Simulation summary

Calculations on a neutral Si vacancy (V_Si) (next to 4 Ge) in tetragonal Si₄CGe₃ in P-4m2 (supercell of 64 atoms) with PBEsol yield a DOS within ~0.4 eV of E_F of 0.139 states/eV per atom.

With HSE06, we obtain for trigonal HfTaGaC in P-3m1 a DOS within ~0.4 eV of E_F of 0.252 states/eV per atom.

Calculations on the neutral O self-interstitial (Oᵢ) in tetragonal Ba₂CuO₂F₂ in I4/mmm (supercell of 35 atoms) with PBEsol yield a DOS within ~0.4 eV of E_F of 0.206 states/eV per atom.

Calculations on Cr replacing Mo (Cr_Mo) (next to 12 Al) in monoclinic TiMo₂Al₈ in Cm (substitution level 1/10) with r²SCAN yield a DOS within ~0.4 eV of E_F of 0.421 states/eV per atom.

Calculations on Cd substituting for In in Sc6In2O in Fm-3m (1 in 8) with HISS yield a DOS within ~0.4 eV of E_F of 0.838 states/eV per atom.

Calculations on monoclinic Pt₆NbAl₈ in Cm (near configuration) with HSE06 yield a DOS within ~0.4 eV of E_F of 0.236 states/eV per atom.

With HSE06, we obtain for Se substituting for B (site 3 of 3) in hP12-WB2 in P63/mmc (1 in 32) a DOS within ~0.4 eV of E_F of 0.213 states/eV per atom.

Calculations on tetragonal ZrTaIr₂ in P4/mmm with TM yield a DOS within ~0.4 eV of E_F of 0.721 states/eV per atom.

With r²SCAN, we obtain for a neutral Co vacancy (Vac_Co) (site 7 of 7) in orthorhombic V₃Co₁₃ in Amm2 (supercell of 32 atoms) (remark: doubtful) a DOS within ~0.4 eV of E_F of 0.939 states/eV per atom, a spin polarization P close to the Fermi level of -40.57 %, a total magnetic moment per cell of 31.28 μ_B and a highest spin moment of any atom of 1.873 μ_B.

Calculations on Li substituting for Mg in SrCa3Mg in Pm-3m (1 in 6) with HSE06 yield a DOS within ~0.4 eV of E_F of 0.844 states/eV per atom.

Calculations on ScHfPd6 in P63/mmc with PBEsol yield a DOS within ~0.4 eV of E_F of 0.531 states/eV per atom.

With LDA, we obtain for a neutral Au vacancy (V_Au) (14-fold site) in rhombohedral MgYAu₄Al₂ in R-3m (supercell of 32 atoms) a DOS within ~0.4 eV of E_F of 0.390 states/eV per atom.

With r²SCAN, we obtain for hexagonal Ca₂Cu₃Ge in P6₃/mmc a DOS within ~0.4 eV of E_F of 0.392 states/eV per atom.

With r²SCAN, we obtain for Hf replacing Ta (Hf_Ta) (next to 8 Ta) in orthorhombic Ta₇Mo in Cmmm (with 14.3% hafnium) a DOS within ~0.4 eV of E_F of 1.149 states/eV per atom.

Calculations on monoclinic Sc₈Ni₆InSn in P2/m with HSEsol+SOC yield a DOS within ~0.4 eV of E_F of 0.467 states/eV per atom.

With HSE06, we obtain for a neutral S vacancy (next to 6 Sc) in Sc3HfC2S2 in P3m1 (32-atom cell) a DOS within ~0.4 eV of E_F of 0.255 states/eV per atom.

Calculations on V2MoCo in Fm-3m with r²SCAN yield a DOS within ~0.4 eV of E_F of 0.771 states/eV per atom, a spin polarization P close to the Fermi level of 42.79 % and a highest spin moment of any atom of 1.360 μ_B.

With r²SCAN, we obtain for a substitutional Sc dopant (Sc_Pa) in alpha-protactinium (substitution level 1/32) a DOS within ~0.4 eV of E_F of 2.031 states/eV per atom.

Calculations on a neutral Ni-on-Fe antisite (Ni_Fe) (site 1 of 2) in orthorhombic Fe₃PtNi₁₂ in Pmmm (supercell of 32 atoms) with r²SCAN yield a DOS within ~0.4 eV of E_F of 0.831 states/eV per atom, a spin polarization P close to the Fermi level of -64.74 %, a total magnetic moment per cell of 34.28 μ_B and a highest spin moment of any atom of 3.197 μ_B.

With r²SCAN, we obtain for orthorhombic Zr₃TiW₂Si₄ in Amm2 a DOS within ~0.4 eV of E_F of 0.367 states/eV per atom, an arithmetic mean of the Voigt and Reuss shear moduli of 115.7 GPa, an E_VRH of 286.4 GPa, an energy of mixing ΔE_mix (reference states: Ti₂WSi₂ and Zr₂WSi₂, both in space group P4/mbm) of 19.90 meV per atom, a VRH Poisson's ratio of 0.237 and a longitudinal sound speed in the polycrystalline material of 6.451 km s⁻¹.

With HISS+SOC, we obtain for hexagonal Ru₂B₃ in P6₃/mmc a DOS within ~0.4 eV of E_F of 0.142 states/eV per atom.

With HSE06, we obtain for tetragonal neptunium diarsenide in P4/nmm a DOS within ~0.4 eV of E_F of 0.321 states/eV per atom, a spin polarization P close to the Fermi level of 10.25 % and a highest spin moment of any atom of 2.955 μ_B. Experimentally, it has an ordered moment of 1.45 μB (ZrSiS type, for Np).

Calculations on a neutral C interstitial in Ti6GaSn2 in P31m (27-atom cell) with SCAN+rVV10 yield a DOS within ~0.4 eV of E_F of 0.838 states/eV per atom.

With r2SCAN+SOC, we obtain for Hg replacing Ga (Hg_Ga) in cubic Ca₃GaO in Pm-3m (substitution level 1/7) a DOS within ~0.4 eV of E_F of 0.503 states/eV per atom.

With optB88-vdW, we obtain for Si replacing Bi (Si_Bi) (9-fold site) in tetragonal Ba₁₀Bi₄O₃ in I4/mmm (substitution level 1/8) a DOS within ~0.4 eV of E_F of 0.409 states/eV per atom.

Calculations on V11Pt in Immm with r²SCAN yield a DOS within ~0.4 eV of E_F of 1.098 states/eV per atom.

Calculations on a neutral Te-on-W antisite (Te_W) (site 1 of 4) in rhombohedral TaW₄S₉Te in R3m (supercell of 45 atoms) with r2SCAN+rVV10 yield a DOS within ~0.4 eV of E_F of 0.200 states/eV per atom.

With HSE06, we obtain for Mo replacing Mn (Mo_Mn) (site 1 of 2) in hexagonal WMn₂ in P6₃/mmc (substitution level 1/24) (remark: doubtful: the cells may differ in a second way, such as a distortion that only some of them made, so their differences needn't come from the stated change) a DOS within ~0.4 eV of E_F of 0.718 states/eV per atom.

With r2SCAN+D4, we obtain for O replacing N (O_N) (site 3 of 5) in monoclinic Ga₅AlN₅As in Cm (substitution level 1/15) a DOS within ~0.4 eV of E_F of 0.069 states/eV per atom.

Calculations on a neutral Y vacancy (V_Y) in trigonal Y₃NiIn₅ in P31m (supercell of 27 atoms) with r²SCAN yield a DOS within ~0.4 eV of E_F of 0.429 states/eV per atom.

With r²SCAN, we obtain for a neutral Mg vacancy in Ca4Mg in Cc (30-atom cell) a DOS within ~0.4 eV of E_F of 1.078 states/eV per atom.

With r²SCAN, we obtain for a nanosheet of WReSe₃S a DOS within ~0.4 eV of E_F of 0.401 states/eV per atom.